Calculated properties

hybrid DFT (HSE06) predicts that KNa2BiBr6 [R3, no. 146] has an E_f of -1.4 eV atom⁻¹.
r2SCAN+rVV10 predicts that Hf4Al2CN [P-3m1, no. 164] has a DOS near E_F (about ±0.2 eV) of 0.348 states/eV per atom.
OFR2 gives Ba2HfZrN4 [I-4] a harmonic average of the effective mass of holes over crystal directions of 0.866 mₑ and a mixing energy relative to BaZrN2 and BaHfN2 in the I-42d structure of 0.587 meV atom⁻¹.
DFT (r2SCAN) gives In3Al2N5 [R3m, no. 160] (remark: without LO-TO splitting) a highest optical phonon frequency at Γ of 788 1/cm.